- SnIn3 in Fm-3m, #225: r2SCAN (remark: doubtful: the cell and its end members may not have kept one structure) mixing enthalpy (reference states: In and Sn, both in space group Im-3m) -23.04 meV atom⁻¹